Simulation summary

We ran PBEsol ΔSCF on HSE06 geometries on a Ga atom (bonded to 1 O at 1.99 Å and 3 As at 2.45 to 2.63 Å; 0.7 Å into the GaAs from the interface) in a stack of HfO2 on GaAs(110) (remark: atoms' shifts narrowly missed their lab check; one small model of the interface) and found that its Ga 2p BE shift (reference: mean peak position inside the GaAs) is 0.33 eV, its Ga 2p core-level shift in the initial-state approximation, referenced to the mean line inside the GaAs is 0.00 eV and its core-hole screening contribution to the Ga 2p shift with respect to the average line in the interior of the GaAs is 0.33 eV.